## Si diffusion along the coincidence interface of Mo(110) with β-Si3N4(0001), matched at 15:2 surface cells, rotated by 19.5°, Si3N4 strained by 3.6% and 1.5%
RPBE results
remark: the same calculation in r2SCAN missed its lab check; an idealized interface
segregation energy from its most stable site in bulk Mo (negative if bound): -0.70 eV

## Sc solute at the Σ19(116)[1-10] symmetric tilt GB in bcc Mo, solute coverage of 1.63 nm⁻²
DFT (PBEsol) results
remark: the same calculation in r2SCAN missed its lab check
segregation energy from its most stable site in bulk Mo (negative if bound) (most stable site): -1.25 eV